Crystal	Space group	Case	Functional	Remark	Energy of substitution [eV]
AlIn5Sb6	P3m1, no. 156	S dopant on a Sb site (SSb) (site 4 of 6), 1/18 substitution	HSE	doubtful: it includes the strain energy of another functional's geometry	0.59